crystal; method; result
gas-phase oxidative addition RhCp + PH3 → RhH(PH2)Cp; ωB97X-D3(BJ); "transition-state entropy at 298 K and 1 bar relative to the separated reactants, triplet path, step 2 of 2 -136.9 J/(mol K); zero-point energy contribution to the TS enthalpy, step 2 of 2, triplet path, relative to isolated reactants 2.1 kJ mol⁻¹"
gas-phase ligand exchange Rh(EtCp)(CO)2 + AlH3 → RhH(CO)2 + AlH2(EtCp); ωB97X-D3(BJ); "S(TS) − ΣS(isolated starting reactants) at 298 K and 1 bar for step 2 of 2 on the singlet path -159.9 J/(mol K); ZPE(TS) − ΣZPE(separated reactants) for step 2 of 2 on the singlet path 6.9 kJ mol⁻¹"